Simulation summary

* carbon at the Σ9 (221)[11̄0] symmetric tilt grain boundary in bcc molybdenum, solute concentration at the boundary of 1 atom/0.89 nm²: r²SCAN (remark: only its sign was checked against measurements) Rice-Wang change in work of separation per solute atom, solute left in its as-cleaved position (negative if embrittling) 0.61 eV, change in ideal work of separation per area, solute remaining where cleavage leaves it 0.11 J/m²
* cubic diamond (C), oxygen at a substitutional site (OC), charge -1, spin 1/2, about Cs symmetry, nucleus: C with 4 C at 1.53 to 1.55 Å, 2.34 Å from the atom with the most spin: HSE A(¹³C) principal value (smallest in magnitude) 18.5 MHz, middle principal component of the carbon-13 HFC tensor (ordered by magnitude) 18.9 MHz, largest-magnitude principal component of the carbon-13 HFC tensor 26.0 MHz, core-polarization contribution to the ¹³C isotropic hyperfine coupling constant -1.72 MHz
* low quartz (SiO₂), beryllium-on-silicon substitution (BeSi), charge -1, spin 1/2, about C1 symmetry, nucleus: O with 2 Si at 1.62 Å, 2.66 Å from the atom with the most spin: HSE integrated p spin density inside the atomic PAW sphere 0.009 electrons
* clean (110) surface of tungsten, reaction HfCp2Cl2 → Hf(C5H5)2Cl* + Cl* (HfCp2Cl2 = dichlorobis(cyclopentadienyl)hafnium) at a full inhibitor layer of acetylacetone (enol) (bound by Hacac → C5H7O2* + ½ H2; 2.7 per nm²), A = 1.48 nm², P = 10 Pa: transition-state theory on rev-vdW-DF2//r2SCAN+rVV10 (remark: not checked against measurements; a product has no bond to the surface, and might desorb; other bonds change too; the inhibitors move aside, over an unknown barrier; with estimated vibrations) log10 of the rate constant of the reverse reaction in s⁻¹ at 250 °C 12.4
* Si (Fd3̄m, No. 227), Al_Si at the (111) extrinsic stacking fault, defect charge 0, associated carrier present (high-doping regime), vs. its site in the bulk: r2SCAN (VASP) (remark: not checked against measurements) E_site at d = 1.2 Å from the fault center (cubic layer) -0.084 eV, site energy ΔE in a hexagonal (ABA) stacking environment, 2.0 Å from the central plane of the planar defect -0.087 eV, site energy ΔE in a hexagonal (ABA) stacking environment, 4.3 Å from the central plane of the planar defect -0.079 eV, E_site at d = 5.1 Å from the fault center (cubic layer) -0.069 eV, E_site at d = 13.8 Å from the fault center (cubic layer) 0.000 eV
* lithium-doped tetragonal ZrO₂ (space group P42/nmc) with Li on 6.25% of its cation sites and compensating vacancies on 4.69% of its O sites, fully relaxed Zr₃₀Li₂O₆₁ supercell, one special quasi-random structure: r²SCAN (remark: not checked against measurements; the tetragonal cell is distorted, and is tetragonal only on average) average high-frequency dielectric constant ε∞ 4.87
* [In(C₄H₅NO₄)(H₂O)₄]⁺ dissolved in water, capped trigonal prismatic, singlet, ligand bound by 1 amine N and 2 carboxyl O; ligand, in any protonation state: iminodiacetate: ωB97M-V/SMD//B3LYP-D4 with 12 explicit outer waters net IAO charge on the outer-sphere waters 0.42 e
* Ir (Fm3̄m, No. 225), freestanding 3 nm (110) film, 22 monolayers: RPBE on rescaled r2SCAN geometries (remark: this method missed its lab check on elements' work functions) workfunction ϕ 4.78 eV
* La2 Pb1 Zn5 (Cmcm, No. 63), r2SCAN-optimized geometry with lattice parameters a < c < b: r2SCAN + Boltzmann transport with a constant mean free path (remark: this method missed its lab check; so anisotropic that a polycrystal's value can lie far from the mean) 295 K Hall concentration (unsigned, from the mean Hall coefficient) 2.70 ×10²² cm⁻³, Hall mobility per nm of mean free path at 295 K 0.855 cm2/V·s
* Al1 Au1 (P2₁/m, No. 11), Al_Au antisite paired with an Au interstitial, minimum-energy arrangement from the configurations searched, β (deg) = 92: RPBE + dilute-defect thermodynamics (remark: not checked against measurements) apparent activation energy of defect formation at 300 °C in the perfectly stoichiometric compound 1.73 eV, effective formation energy at 300 °C with 0.2 at.% excess Al 1.39 eV, effective formation energy at 300 °C with 0.2 at.% excess Au 2.29 eV
* the product complex of the gas-phase silylation Ru(acac)2(CO)2 + SiH4 → Ru(SiH3)(acac)(CO)2 + Hacac, singlet; Hacac: acetylacetone (enol), acac: acetylacetonate: ωB97X-D3(BJ) length of the Ru–O bond that is cleaved in the reaction 2.16 angstrom, MBO of the Ru–O bond that breaks in the reaction 0.20, length of the H–Si bond that is cleaved in the reaction 3.71 angstrom, MBO of the H–Si bond that breaks in the reaction 0.00, r(Ru–Si) for the bond made in the reaction 2.36 angstrom, Mayer bond order (MBO) of the Ru–Si bond created during the reaction 0.97
* the reaction RuO2* → RuO* + O* on Ru(0001) precovered with 3.9 C per nm², 1.02 nm² cell: RPBE//rev-vdW-DF2 (remark: the search may have missed a lower arrangement of the layer; any barrier to entering the layer is left out) Ea,app (from the gas-phase reactant) -3.16 eV
* CH₃OH* → CH₃O* + H* on the N-terminated ε-TaN(101̄1) surface: harmonic transition-state theory on optB88-vdW//rev-vdW-DF2 (remark: the same calculation in rev-vdW-DF2 missed its lab check on barriers) 200 °C forward rate constant, log10(k/s⁻¹) 11.5, 300 °C forward rate constant, log10(k/s⁻¹) 11.6, 400 °C forward rate constant, log10(k/s⁻¹) 11.8, log10 of the site-normalized backward rate constant in s⁻¹ at unit coverages, 300 °C -4.6, log10 of the reaction probability per gas-surface collision at 300 °C 0.0
* amorphous HfO2 between Ti3AlC(001) electrodes, Hf atom (bonded to 5 O at 1.99 to 2.19 Å and 1 Al at 3.22 Å; 2.4 Å into the amorphous HfO2 from the electrode's outer plane) in a stack: LAK ΔSCF on r2SCAN geometries (remark: atoms' shifts narrowly missed their lab check; one small model of the interface; the stack's own moments are left out; a final state screened by an electron from the metal, up to 1 eV under the poorly screened one; the oxide's binding energies are probably too high) Hf 4f XPS binding energy difference (solid vs. Fermi level minus gas-phase HfF₄ vs. vacuum level) -8.79 eV
* amorphous GeSe2, reaction Se-Se + HF → Se-F + H-Se of one molecule with one Se-Se bond, at one 2.36 Å bond picked as typical, with the attacked Se bonded to 1 Se and 1 Ge, and the leaving Se to 1 Ge and 1 Se at an angle of 98° to the bond: PBE0-D3(BJ) on r2SCAN+rVV10 geometries (remark: a learned potential made the glass; the attacked bond doesn't fully break; a higher saddle may lie on the way) calculated gamma-point energy gap of the simulation cell at the TS geometry 2.36 eV
* the gas-phase ligand exchange Rh(CH2CHCH2)3 + Al(C2H5)3 → Rh(CH2CHCH2)2(C2H5) + Al(CH2CHCH2)(C2H5)2: ωB97X-D3(BJ) r(Rh–C) for the bond formed in the first product 2.03 angstrom, Mayer's bond order for the new rhodium-carbon bond in the first-listed product 0.96, Hirshfeld partial charge on the Rh atom of the first product 0.37 e, new Al–C bond length in the second product 2.00 angstrom, MBO of the newly formed Al–C bond in product 2 1.52, Hirshfeld charge on Al in the second product 0.48 e
* h-BN-like Ga₀.₇₅Sc₀.₂₅N with 4.17% Lu substitution on the cation sublattice, layers constrained to be planar, fully relaxed Ga₃₄Sc₁₂Lu₂N₄₈ supercell, one special quasi-random structure: r2SCAN+rVV10 effective coordination number (ECN) of Ga 3.9, average bond length of Ga 1.991 angstrom, effective coordination number (ECN) of Sc 4.6, average bond length of Sc 2.123 angstrom, effective coordination number (ECN) of Lu 4.7, average bond length of Lu 2.188 angstrom
* amorphous InGaZnO4, Ga atom (bonded to 4 O; 3.86 Å from the defect) at interstitial H (charge -1; as H on metal; nearest metals Ga at 1.6 Å, Zn at 2.9 Å, Ga at 3.2 Å, In at 3.2 Å and Ga at 3.3 Å): r²SCAN (remark: not checked against measurements; a learned potential made the glass; usually not the lowest form at this charge; without the cell's charged background, about 0.2 eV higher per unit of positive charge; with the core hole its sign may differ) initial-state Ga 1s binding energy relative to the average for gallium in the defect-free film 0.41 eV, defect-induced initial-state shift in the Ga 1s binding energy of the same atom -0.06 eV
* Ga-substituted Ge (Fd-3m, dopant site fraction 3.12%, dopant density 1.4×10²¹ cm⁻³), neutral dopants in a periodic supercell, undoped r2SCAN lattice parameters, without SOC, CBM taken at L: HSE06 on r2SCAN geometries (remark: this method missed its lab check) Burstein–Moss shift of the undoped host at the same hole concentration in the rigid-band approximation 0.883 eV, hole optical mass from rigid-band filling of the pure host to the same carrier concentration 0.318 m_0, unscreened plasma energy of the undoped host in the rigid-band approximation at the same hole concentration 2.44 eV
* oxygen vacancy with incorporated nitrogen near the interface between amorphous Al₂O₃ and the amorphous InGaZnO₄ beneath it, a-InGaZnO₄ side of interface 1, d = 2.4 Å: r²SCAN (remark: one site in one model; the glass itself may hold the carrier; includes a wider rearrangement of the stack; the same calculation in HSE06 missed its lab check) (+1/-1) charge transition level above the VBM of amorphous InGaZnO₄ 0.91 eV
* amorphous Zn2SiO4, reaction Zn-O + H2O → Zn-OH + H-O of one molecule with one Zn-O bond, at one 1.9 Å bond picked as typical, with the attacked Zn bonded to 4 O, and the leaving O to 1 Si and 2 Zn at angles of 113° and 119° to the bond, in the product: r2SCAN+rVV10 (remark: a learned potential made the glass; other bonds change too; the attacked bond doesn't fully break) separation between the Zn under attack and the departing O 2.21 angstrom, d(Zn–O) between the attacked atom and the O from the molecule 1.99 angstrom, separation between the incoming molecule's O and the transferred H 3.44 angstrom, O(leaving)–H(transferred) distance 1.05 angstrom
* a-W₅₄Si₃₆N₁₀, melt-quench model: r2SCAN on PBEsol geometries (remark: a learned potential made the glass) N(EF) 0.44 states/(eV atom)
* amorphous oxide with a metal composition of In:Ga:Zn = 3:1:2, O atom (bonded to 2 In and 2 Zn; 2.52 Å from the defect) at an O vacancy (charge +2; the missing O was bonded to 3 In and 1 Zn; nearest metals In at 2.4 Å, In at 2.5 Å, In at 2.6 Å, Zn at 2.8 Å and In at 3.5 Å): r²SCAN (remark: not checked against measurements; a learned potential made the glass; without the cell's charged background, about 0.2 eV higher per unit of positive charge; with the core hole its sign may differ) initial-state O 1s binding energy relative to the average for oxygen in the defect-free film 0.44 eV, defect-induced initial-state shift in the O 1s binding energy of the same atom 0.40 eV
* an N dangling bond (backed by two Si) near the interface of SiO2 on Si3N4, 3.7 Å into the amorphous Si3N4 from interface 2: HISS (remark: one site in one model; the glass itself may hold the carrier; the defect moves or rebonds away from this site; the same calculation in HSE06 missed its lab check) (+2/0) charge transition level above the VBM of amorphous Si₃N₄ 0.99 eV